Computed values

Within hybrid DFT (HSE06), a neutral N vacancy (site 4 of 8) in In2Ga3Al3N8 in Cm (32-atom cell) (remark: doubtful) is found to have a calculated maximum gap around the Fermi energy of 1.812 eV and a net spin magnetic moment per cell of 1 μ_B.
Ta substituting for Th in Rb2Li2ThO4 in C2/m (16.7% Ta) was studied in hybrid DFT (HSE06), where its calculated maximum gap around the Fermi energy equals 5.058 eV and its calculated HOMO-LUMO gap equals 0.000 eV.
A neutral Te vacancy (site 2 of 7) in CdHg3Zn3Te7 in R3m (42-atom cell) was studied in HISS, where its calculated maximum gap around the Fermi energy equals 0.741 eV and its calculated HOMO-LUMO gap equals 0.741 eV.
Within hybrid DFT (HSE06), a neutral Mg interstitial in MgGeNb2O8 in Cm (36-atom cell) (remark: doubtful: two programs disagree under PBEsol) is found to have a calculated maximum gap around the Fermi energy of 3.466 eV, a net spin magnetic moment per cell of 0.000 μ_B and a maximum spin magnetic moment on a single atom of 0.441 μ_B.
Li(Ni) in wolframite-type NiWO₄ (substituted fraction x = 1/4) was studied in hybrid DFT (HSE06) (remark: not the ground state), where its calculated maximum gap around the Fermi energy equals 2.965 eV, its calculated HOMO-LUMO gap equals 0.000 eV, its net spin magnetic moment per cell equals 5 μ_B and its maximum spin magnetic moment on a single atom equals 1.712 μ_B. Experiment gives undoped NiWO4 (wolframite, P2/c) a band gap of 2.97 eV.
Within GFN1-xTB (tight binding), a freestanding sheet of Mo₃S₂Se₄ is found to have a calculated maximum gap around the Fermi energy of 1.273 eV and a calculated HOMO-LUMO gap of 1.273 eV.
Within DFT-LDA, ZnGaAlS₄ in I4̄, No. 82 is found to have a calculated maximum gap around the Fermi energy of 2.644 eV and a calculated HOMO-LUMO gap of 2.644 eV.
Within PBE0@PBE, Va(O)× (site 6 of 6) in ordered Mg₀.₅Zn₀.₅O in P3m1, No. 156 (36-site supercell) is found to have a calculated maximum gap around the Fermi energy of 3.090 eV and a calculated HOMO-LUMO gap of 3.090 eV. Measurements on Mg0.5Zn0.5O (alloy) find a band gap of 4.5 eV (film, metastable solid solution).
InAl₅As₆ in P4̄m2, No. 115 was studied in DD-RSH-CAM, where its calculated maximum gap around the Fermi energy equals 2.167 eV and its calculated HOMO-LUMO gap equals 2.167 eV.
Within hybrid DFT (HSE06), Si(Al) in AgAlSe₂ in P4₂/m, No. 84 (substituted fraction x = 1/8) is found to have a calculated maximum gap around the Fermi energy of 2.148 eV, a calculated HOMO-LUMO gap of 0.736 eV, a net spin magnetic moment per cell of 1 μ_B and a maximum spin magnetic moment on a single atom of 0.185 μ_B. Experiment gives undoped AgAlSe2 (chalcopyrite, I-42d) a band gap of 2.55 eV.
Within hybrid DFT (HSE06), a neutral Cd interstitial in Cd4Zn2S3Te3 in P3m1 (36-atom cell) is found to have a calculated maximum gap around the Fermi energy of 0.779 eV and a calculated HOMO-LUMO gap of 0.779 eV.
Within PBEsol0, Tl(Al) in BaAl in R3̄m, No. 166 (substituted fraction x = 1/14) (remark: doubtful) is found to have a calculated maximum gap around the Fermi energy of 0.926 eV and a calculated HOMO-LUMO gap of 0.926 eV.